DFT results

r2SCAN meta-GGA run on SrZnO2 (Cmcm) finished: unit-cell edge length a = 3.346 Å, unit-cell edge length b = 11.39 Å, c = 5.782 Å, ρ = 5.576 g/cc, average nearest-neighbor distance = 2.119 Å
r2SCAN meta-GGA run on GePdPt (#186), (0001) biaxial strain, ε = +1.2% finished: unit-cell edge length a = 4.141 Å, c = 6.508 Å, ρ = 12.86 g/cc, average nearest-neighbor distance = 2.525 Å, minimum first-shell distance around Pt = 2.501 Å, longest Pt–X distance (X = first-shell neighbor) = 2.925 Å
r2SCAN meta-GGA run on CsF6Ir (#166) finished: unit-cell edge length a = 7.981 Å, c = 7.933 Å, ρ = 4.999 g/cc, average nearest-neighbor distance = 2.049 Å, minimum first-shell distance around Ir = 1.903 Å, longest Ir–X distance (X = first-shell neighbor) = 1.903 Å
DFT (PBEsol) run on FeRu2Zr3 (#123), at 12 GPa finished: unit-cell edge length a = 3.144 Å, c = 9.402 Å, ρ = 9.499 g/cc, average nearest-neighbor distance = 2.710 Å, avg. 1NN shell distance (Zr site) = 2.857 Å